First-principles data

formula & symmetry & case & theory & result \\
\hline
Ga2SiS & I-42d & temperature: 300 & HSE06 hybrid DFT & lattice thermal conductivity along c at 300 K by the Boltzmann equation in HSE06 12.98 W/(m K) \\
Ga1 Sb1 Te3 Zn3 & Pmm2, #25 & - & r2SCAN+rVV10 & density 5.65 g/cm³; energy above competing phases 32 meV/atom; cohesive energy 2.72 eV/atom \\
Sc2Ta2C3N & R-3m & - & r2SCAN, from the optical spectrum & plasma energy of the free electrons 4.02 eV \\
CuBeAlO3 (copper beryllium aluminum oxide) & P3m1, #156 & temperature: 300, grain: 20 & r2SCAN meta-GGA & lattice thermal conductivity in its best direction at 300 K by the Boltzmann equation in r2SCAN 75.05 W/(m K); mean lattice thermal conductivity with one isotope of each element at 300 K by the Boltzmann equation in r2SCAN 69.71 W/(m K); share of the heat-carrying phonons' scattering that is by four-phonon collisions at 300 K by the Boltzmann equation in r2SCAN 6.4 %; free path beyond which half of the heat is carried at 300 K by the Boltzmann equation in r2SCAN 63.2 nm; lattice thermal conductivity along a at 300 K by the Boltzmann equation in r2SCAN 75.05 W/(m K); lattice thermal conductivity along b at 300 K by the Boltzmann equation in r2SCAN 75.05 W/(m K) \\